DFT results

Rb3LaY2Te6 [C2/m, no. 12] by r2SCAN+rVV10 => Pugh ratio (K/G) 1.69, longitudinal acoustic velocity 3.35 km s⁻¹, shear wave velocity 1.93 km s⁻¹, mean sound velocity vm 2.14 km s⁻¹, Debye temperature 190 K, κL,min 0.35 W m-1 K-1